[DFT (PBEsol)] Ba2AuNiSb2 (space group P-6m2): calculated band gap = 0.0 eV
[HSE06 hybrid DFT] Lu2Nb2O7 (space group Fd-3m): calculated band gap = 0.0 eV